- atomic H on CH<sub>3</sub>-precovered (6.8 nm⁻²) Co/Si-terminated CoSi(100), slab area 1.17 × 10⁻¹⁴ cm² per cell: rev-vdW-DF2 shortest H–Co bond length between adsorbate and surface 1.61 Å